GAM predicts that CdSc2In (C2/m) has a D(E) averaged from about 0.4 eV below to about 0.4 eV above E_F of 0.828 states/eV per atom.

HSE06 gives CoGe2 (Cmce) (+3% biaxial strain in the (100) plane) a D(E) averaged from about 0.4 eV below to about 0.4 eV above E_F of 0.284 states/eV per atom, an energy relative to the unstrained structure of 21.85 meV/atom and an average of the two in-plane principal stresses (tension taken as positive) of 7.842 GPa.

MS-B86bl predicts that TaVCu6Zn4 (I4/mmm) (under +2.4% shear between [110] and [001]) has a D(E) averaged from about 0.4 eV below to about 0.4 eV above E_F of 0.487 states/eV per atom.

LDA predicts that La2W4PbSiGe2C2 (I4mm) has a D(E) averaged from about 0.4 eV below to about 0.4 eV above E_F of 0.513 states/eV per atom.

SCAN+rVV10 gives Cr3Si-type Nb3Pt a D(E) averaged from about 0.4 eV below to about 0.4 eV above E_F of 1.017 states/eV per atom.

PBEsol gives Mo2RhAl9 (P312) a D(E) averaged from about 0.4 eV below to about 0.4 eV above E_F of 0.352 states/eV per atom, a Hill shear modulus of 78.28 GPa, a Hill-averaged Young's modulus of 198.1 GPa, an elastic constant C11 of 228.7 GPa, an elastic constant C12 of 99.49 GPa and an elastic constant C13 of 86.80 GPa.

r2SCAN gives HfNb3PtIn (P1) a D(E) averaged from about 0.4 eV below to about 0.4 eV above E_F of 0.780 states/eV per atom.

HSE06 predicts that titanium trialuminide (I4/mmm) (fixed CrAl3 cell) has a D(E) averaged from about 0.4 eV below to about 0.4 eV above E_F of 0.434 states/eV per atom and a maximum phonon frequency at Γ (simulation cell) of 377.9 cm^-1.

PBEsol+SOC predicts that LaBiFe2O6 (R32) has a D(E) averaged from about 0.4 eV below to about 0.4 eV above E_F of 0.588 states/eV per atom, a maximum spin magnetic moment on a single atom of 3.218 Bohr magnetons and a max. abs. orbital moment on a single atom of 0.063 Bohr magnetons.

PBEsol predicts that RuTe2 (Pa-3) (at 2 GPa) (remark: doubtful: two programs disagree under PBEsol) has a D(E) averaged from about 0.4 eV below to about 0.4 eV above E_F of 0.639 states/eV per atom.

mBEEF gives A15 Ta3Sn a D(E) averaged from about 0.4 eV below to about 0.4 eV above E_F of 0.988 states/eV per atom.

optB88-vdW gives ordered Ti2Mo0.5W0.5Al3 (C2/m) (+0.8% strain applied along the [010] axis) a D(E) averaged from about 0.4 eV below to about 0.4 eV above E_F of 0.617 states/eV per atom.

LDA predicts that ordered Ni2Ga2Si0.5Ge0.5 (C2/m) has a D(E) averaged from about 0.4 eV below to about 0.4 eV above E_F of 0.299 states/eV per atom.

PBEsol gives orthorhombic platinum monogermanide a D(E) averaged from about 0.4 eV below to about 0.4 eV above E_F of 0.275 states/eV per atom.

r2SCAN+rVV10 predicts that CdIr3 (Imm2) has a D(E) averaged from about 0.4 eV below to about 0.4 eV above E_F of 0.683 states/eV per atom.

r2SCAN gives ordered Sc2Hf0.5Ti0.5Ir3 (C2/m) a D(E) averaged from about 0.4 eV below to about 0.4 eV above E_F of 0.442 states/eV per atom.

r2SCAN+D3(BJ) predicts that WVSe3Te (P3m1) (fixed WMoSe3Te cell) has a D(E) averaged from about 0.4 eV below to about 0.4 eV above E_F of 0.226 states/eV per atom, a spin polarization near E_F of -19.95 % and a maximum spin magnetic moment on a single atom of 1.131 Bohr magnetons.

optB88-vdW gives Pd4Cu2InSn (Cmmm) a D(E) averaged from about 0.4 eV below to about 0.4 eV above E_F of 0.328 states/eV per atom and a mixing enthalpy with respect to I4/mmm Pd2CuIn and I4/mmm Pd2CuSn of -4.632 meV/atom.

PBEsol gives V5NbC2N4 (Amm2) (fixed Ta5NbC2N4 cell) a D(E) averaged from about 0.4 eV below to about 0.4 eV above E_F of 0.428 states/eV per atom.

HSE06 predicts that Mg6NiPtPd4 (I4/mmm) has a D(E) averaged from about 0.4 eV below to about 0.4 eV above E_F of 0.241 states/eV per atom.

optB88-vdW predicts that CaFe2SiP (I4mm) has a D(E) averaged from about 0.4 eV below to about 0.4 eV above E_F of 0.817 states/eV per atom.

AM05 gives Ti3RuZn2 (P4/mmm) a D(E) averaged from about 0.4 eV below to about 0.4 eV above E_F of 0.620 states/eV per atom.

HISS predicts that NbWO4 (Pm) has a D(E) averaged from about 0.4 eV below to about 0.4 eV above E_F of 0.242 states/eV per atom.

HSE06 gives BaScAs (P4/nmm) a D(E) averaged from about 0.4 eV below to about 0.4 eV above E_F of 0.572 states/eV per atom.

PBEsol gives Y6InGa2P3 (C2/m) a D(E) averaged from about 0.4 eV below to about 0.4 eV above E_F of 0.485 states/eV per atom, a Hill shear modulus of 37.44 GPa, a Hill-averaged Young's modulus of 95.04 GPa, a maximum phonon frequency at Γ (simulation cell) of 320.7 cm^-1, a mixing enthalpy with respect to R-3m Y2InP and R-3m Y2GaP of 9.956 meV/atom and a Voigt-Reuss-Hill Poisson ratio ν_VRH of 0.269.

PBEsol+U predicts that paramontroseite VO2 (Pnma) (-1% biaxial strain in the (001) plane) has a D(E) averaged from about 0.4 eV below to about 0.4 eV above E_F of 0.130 states/eV per atom, a spin polarization near E_F of 99.93 % and a maximum spin magnetic moment on a single atom of 1.091 Bohr magnetons.

PBEsol predicts that NbW2B6 (R-3m) has a D(E) averaged from about 0.4 eV below to about 0.4 eV above E_F of 0.354 states/eV per atom.

OFR2 predicts that distrontium cuprate (Immm) has a D(E) averaged from about 0.4 eV below to about 0.4 eV above E_F of 0.123 states/eV per atom.

optB88-vdW gives AgAu (Pmma) a D(E) averaged from about 0.4 eV below to about 0.4 eV above E_F of 0.279 states/eV per atom and an alloy formation energy referenced to the P63/mmc phases of gold and silver of -63.55 meV/atom.

r2SCAN gives CaMg2Y3Te3Se3 (Cm) a D(E) averaged from about 0.4 eV below to about 0.4 eV above E_F of 0.423 states/eV per atom, a maximum phonon frequency at Γ (simulation cell) of 211.8 cm^-1 and a mixing enthalpy with respect to R3m CaYTeSe and R3m MgYTeSe of 6.213 meV/atom.

PBEsol predicts that ordered Sc2Hf0.5Ti0.5In3 (I4/mmm) (+0.75% isotropic strain within the (001) plane) (remark: doubtful: two programs disagree under PBEsol) has a D(E) averaged from about 0.4 eV below to about 0.4 eV above E_F of 0.777 states/eV per atom.

HSE06 predicts that Ti4Co7Ni (P2/m) (at 5 GPa) has a D(E) averaged from about 0.4 eV below to about 0.4 eV above E_F of 0.866 states/eV per atom.